Q: What does rev-vdW-DF2 give for the band of the Si-O stretch of OH bonded to Hf and Si (one mode per cell) at the reacting site after the step O-H* + Hf(NEt2)4 → O-Hf(NEt2)3* + HNEt2 on α-cristobalite SiO2(101) with 4.9 single silanols per nm² (1.6 nm² cell) (remark: such values missed their lab check in r2SCAN+rVV10; the product may have lower forms)?
A: The harmonic wavenumber is 844 cm-1.

Task: estimate the r2SCAN+rVV10 result for the reaction H2O(g) → O(surface) + H2(g) on initially bare Ir(111), after adsorbing 23.6 O per nm² (0.76 nm² cell) (remark: this method missed its lab check; a rebuilt layer, which a real surface needn't reach; r2SCAN+rVV10's magnetism here may be an artefact).
Answer: mean reaction energy (from zero up to this coverage) 1.31 eV

Q: What does DD-PBE0 + transition-state theory with r2SCAN prefactors give for interstitial H in amorphous In-Sn oxide (In:Sn = 1:1) (mean over sites) (remark: a learned potential made the glass; not checked against measurements; in r2SCAN it would probably ionise first at some sites; a larger cell would probably lower r2SCAN's barrier at some sites)?
A: The log10 of the lowest-barrier hop's rate per second (charge -1, H moves among the metals, at 100 °C) is 2.3, the log10 of the lowest-barrier hop's rate per second (charge -1, H moves among the metals, at 250 °C) is 5.4 and the log10 of the lowest-barrier hop's rate per second (charge -1, H moves among the metals, at 400 °C) is 7.2.

Q: What does r2SCAN on HSE06 geometries give for the Si_Hf–W_Hf pair in monoclinic hafnium dioxide (charge 0, spin 1, about C1 symmetry, nucleus: Si with 4 O at 1.65 to 1.72 Å, part of the defect, 3.65 Å from the atom with the most spin)?
A: The net spin on the atom (in its Voronoi cell) is 0.008 electrons.

Q: What does r2SCAN+rVV10 give for a rearranged form of bare C54-TiSi2(001), after adsorbing 7.7 O per nm² (1.57 nm² surface cell) (remark: a rebuilt layer, which a real surface needn't reach)?
A: The mean Bader charge before the modification (lifted surface Si bonded to 4 O of the added atoms) is -0.59 e, the mean Bader charge after the modification (lifted surface Si bonded to 4 O of the added atoms) is 3.32 e, the mean length of the intact back bonds to Ti before the modification (lifted surface Si bonded to 4 O of the added atoms) is 2.548 Å and the mean length of the intact back bonds to Ti after the modification (lifted surface Si bonded to 4 O of the added atoms) is 2.600 Å.

Q: What does r2SCAN ΔSCF on r2SCAN+rVV10 geometries give for a surface Al atom (bonded to 9 Al, and to W of the adsorbate; 0.2 Å above the adsorbate-free surface's top heavy atom) beside the adsorbed product of the step W(CO)5* → W(CO)4* + CO* (earlier: W(CO)6 dissociates at its bond to CO) on clean Al(111) (at a coverage of 0.91/nm²) (remark: its lab check passed, but had no case like this; the product may have lower forms)?
A: The core-level Al 2p3/2 binding energy (from the Fermi level, calibrated to one measured line) is 72.75 eV, the core-level Al 2p3/2 binding-energy shift (relative to the substrate's own line) is 0.10 eV, the initial-state part of the Al 2p3/2 shift (relative to the substrate's own line) is 0.21 eV and the final-state (screening) part of the Al 2p3/2 shift (relative to the substrate's own line) is -0.11 eV.

Q: What does harmonic transition-state theory on RPBE//rev-vdW-DF2 give for the reaction Si2Cl6* → SiCl2SiCl3* + Cl* on Si-terminated TaSi2(10-12) precovered with 6.5 Br per nm² (1.53 nm² cell) (remark: the barrier may be too high, as the path starts above the reactants' lowest state; the layer rearranges into a higher form than its reference, and a lower one may exist; DFT didn't follow the whole path; may be too fast, as any rise to the separated fragments isn't counted)?
A: The log10 of the reaction probability per collision from the gas (300 °C, if the layer doesn't block it) is -38.4.

Q: What does optB88-vdW//rev-vdW-DF2 give for the surface reaction MoBr4(a) → MoBr3(a) + Br(a) on the Si termination of tetragonal MoSi2(112) in the presence of 6.5 preadsorbed Br atoms per nm² (surface cell area 1.24 nm²) (remark: the same calculation in rev-vdW-DF2 missed its lab check on clean surfaces' barriers; the layer has a lower arrangement that the search missed; the saddle has no imaginary mode on a rigid slab; the surface itself rearranges; the layer rearranges into a higher form than its reference, and a lower one may exist; getting through the layer probably has a higher barrier)?
A: The energy of the transition state relative to the gas-phase reactant is 1.11 eV.

Q: What does transition-state theory with Eckart tunneling on ωB97M-V//ωB97X-D3(BJ) give for the gas-phase protolysis SiH(N(CH3)2)3 + HI → SiI(N(CH3)2)3 + H2 (remark: this method missed its lab check on rates; a far lower saddle may exist)?
A: The log10 of the rate constant in cm³ molecule⁻¹ s⁻¹ (100 °C, high-pressure limit) is -29.7, the log10 of the rate constant in cm³ molecule⁻¹ s⁻¹ (200 °C, high-pressure limit) is -26.4, the log10 of the rate constant in cm³ molecule⁻¹ s⁻¹ (300 °C, high-pressure limit) is -24.2 and the log10 of the rate constant in cm³ molecule⁻¹ s⁻¹ (400 °C, high-pressure limit) is -22.6.

Q: What does DD-r2SCAN give for P on Ge's site next to Sb on Ge's site in diamond-cubic Ge (Fd-3m) (net spin 0 μB at charge +2 and 1 μB at charge +1) (remark: one charge is never the lowest (negative U); the pair isn't bound at some charges)?
A: The mass-weighted displacement ΔQ between the charge states (+2/+1) is 2.59 amu^½ Å and the largest displacement of an atom between the charge states (+2/+1) is 0.23 Å.

Task: estimate the ωB97M-V/SMD//B3LYP-D4 result for the cleavage by aqueous H3PO4 of the Hf–N bond in a HfF3-NH2 cluster modeling the oxidized surface of hafnium nitride (3 extra explicit H2O, [etchant] = 1 M, incoming ligand coordinates to the metal first) (remark: this method missed its lab check; the change with temperature is unreliable; the metal has fewer neighbors than in many solids, so may react far more easily than its film; the metal may hold too few waters; ωB97M-V's barriers on metals are below measured ones).
Answer: Gibbs energy barrier at 80 °C (largest rise from the reactants or any minimum reached first) 49.6 kJ/mol, log10 of the Eyring rate per bond in s⁻¹ (80 °C, 1 mol/L of etchant) 5.5, Gibbs energy barrier at 160 °C (largest rise from the reactants or any minimum reached first) 51.2 kJ/mol and log10 of the Eyring rate per bond in s⁻¹ (160 °C, 1 mol/L of etchant) 6.8

Task: estimate the r2SCAN result for wurtzite BeO with Mg on 41.7% of the cation sites (stress-free, one quasi-random Be28Mg20O48 cell, uniform polarization reversal through the layered hexagonal structure).
Answer: spontaneous polarization (half the charge switched along c) 93.5 μC/cm²

Q: What does RPBE on r2SCAN+rVV10 geometries give for an MFM capacitor at 0 V (ferroelectric: Pca21 Hf0.5Zr0.5O2 (111), both electrodes: Pt (111)) (6 cation planes thick, ordered alloy, fcc Pt strained to fit the film, abrupt single-domain model, polarization counted from cubic fluorite, with Si in place of all the outermost cations at its top interface, polarized away from the top interface) (remark: not checked against measurements; an electrode reconstructed; rough, as the potential in the film isn't linear; the film became distorted at an interface; an electrode reconstructed in the reference capacitor)?
A: The shift of the top interface's electron barrier from the stoichiometric interface's is 1.09 eV.

Q: What does r2SCAN with a full core hole give for an O atom (neighbours Ga at 1.93 Å (which has 5 O), Ga at 1.99 Å (5 O), Ga at 2.03 Å (4 O), In at 2.28 Å (5 O); 2.35 Å from the defect) at an O vacancy (charge 0; the missing O was bonded to 1 In and 2 Ga; nearest metals Ga at 1.6 Å, Ga at 1.8 Å, In at 2.5 Å, Ga at 3.0 Å and Zn at 3.2 Å) in amorphous multicomponent oxide with In, Ga and Zn cations in a mole ratio of 1:3:2 (1 eV broadening applied, energy calibrant: measured ZnO peak) (remark: such values missed their lab check; a learned potential made the glass)?
A: The onset of the O K-edge absorption (where the cross-section reaches 0.25 Mb) is 532.19 eV, the centroid of the O K-edge absorption (over 528 to 548 eV) is 539.11 eV, the peak energy of the O K-edge absorption (1st of 2 peaks) is 534.3 eV and the peak energy of the O K-edge absorption (2nd of 2 peaks) is 543.3 eV.

Task: estimate the PBE0-D3(BJ)/SMD//B3LYP-D4 result for the aqueous cleavage of the Ge-Si bond of GeH2(SiH3)-SiH3 (a cluster model of SiGe) by F⁻ (6 further explicit waters, etchant at 1 mol/L, an alternative to the lowest path found, direct path with no adduct) (remark: this method missed its lab check; rough, as a constrained structure stands in for a saddle; ωB97M-V's barriers for Ge and SiGe are far above those from measured etch rates).
Answer: Gibbs energy barrier at 25 °C (largest rise from the reactants or any minimum reached first) 175.5 kJ/mol

Task: estimate the transition-state theory on PBEsol result for an isolated Au adatom on Pd(100) (remark: the same calculation in r2SCAN+rVV10 missed its lab check on barriers).
Answer: rate per path of hopping in the easiest direction (25 °C) 2.6 s⁻¹, rate per path of hopping in the easiest direction (100 °C) 650 s⁻¹, rate per path of hopping in the easiest direction (250 °C) 350000 s⁻¹ and rate per path of hopping in the easiest direction (400 °C) 1.1e+07 s⁻¹

Task: estimate the DD-PBE0 result for interstitial hydrogen in amorphous indium gallium tin oxide (In:Ga:Sn = 4:1:1) (155-atom supercell, sample 4, E_F at the CBM, referenced to ½H2) (remark: a learned potential made the glass; not checked against measurements).
Answer: formation energy at the most stable site (charge +1) -1.33 eV and formation energy at the most stable site (charge -1, counting only the hydride at -1) 0.64 eV

Task: estimate the r2SCAN result for an O atom (bonded to 2 In and 2 Ga at 1.89 to 2.28 Å) in amorphous In-Ga oxide (In:Ga = 2:1) (defect-free, quenched sample 3) (remark: such values missed their lab check; a learned potential made the glass; the sign means little, as η is near 1).
Answer: quadrupole coupling C_Q of ¹⁷O -2.60 MHz and field-gradient asymmetry η 0.97

Task: estimate the r2SCAN on HSE06 geometries result for the Ta_Zr–H_i pair in monoclinic zirconium oxide (charge +1, spin 1/2, about C1 symmetry, nucleus: Ta with 7 O at 2.06 to 2.20 Å and 1 H at 2.36 Å, part of the defect and with the most spin) (remark: this charge is never the stable one).
Answer: net spin on the atom (in its Voronoi cell) 0.608 electrons

Q: What does PBEsol on r2SCAN geometries give for Co_Au in gold (Au) (Fm-3m, #225) (remark: not checked against measurements)?
A: The solution energy (against bulk Co) is 0.88 eV.

Task: estimate the transition-state theory on r2SCAN+rVV10 result for one H2O molecule in BSG (Si30B8O72, B:Si = 4:15) (at one cell's bottleneck, in a ring of 8 Si, 2 B and 10 O atoms, centred 2.21 Å from the nearest atom of the undisturbed glass, closest contact H to O 1.86 Å) (remark: not checked against measurements; the glass is a bond-switching model; a lower path may be missing; uncertain by an order of magnitude or more; a real film may be far more permeable).
Answer: log10 of the permeability in mol/(m s Pa) (that cell's, dilute gas, 200 °C) -20.7, log10 of the permeability in mol/(m s Pa) (that cell's, dilute gas, 400 °C) -19.1 and log10 of the permeability in mol/(m s Pa) (that cell's, dilute gas, 900 °C) -17.2

Task: estimate the r2SCAN result for an ordered alloy with B on 1 of 2 Al sites in AlN (P63mc) (wurtzite structure, neutral AlBN2 cell of symmetry Cm, B fills whole (0001) planes, in shear on (10-10) along [-12-10], other stresses relaxed) (remark: the cell distorts with no load, and only one orientation of that was followed; B has broken a bond, so the cell is no longer wurtzite).
Answer: volume change (at 1.4% shear strain) 0.2 %, volume change (at 3.5% shear strain) 0.3 %, volume change (at 7% shear strain) 0.5 %, volume change (at 10.5% shear strain) 0.4 %, volume change (at 12.2% shear strain) 0.3 % and volume change (at 14% shear strain) 0.1 %

Q: What does r2SCAN on r2SCAN+rVV10 geometries give for the reaction Mg-O + NH3 → Mg-NH2 + H-O of one molecule with one Mg-O bond in MgSiO3 (amorphous) (at the bond with the lowest-energy activated complex found) (remark: barely checked against measurements; a learned potential made the glass; probably about 0.2 eV too low, to judge by coupled cluster on molecules; the search is unsure in glasses with a metal; the attacked bond doesn't fully break; includes the molecule's move from another atom, where it may react more easily)?
A: The activation barrier (from the molecule's lowest state beside the bond) is 1.21 eV.

Task: estimate the rev-vdW-DF2 with spin-orbit coupling result for a bilayer of GaSe-type GaInSe2 (Se-In-Ga-Se from the bottom) on ZrSe2 in AbC AbbA stacking (stacking listed bottom to top, anions in uppercase, layers strained to a common in-plane lattice constant) (remark: not checked against measurements).
Answer: theoretical band gap 0.44 eV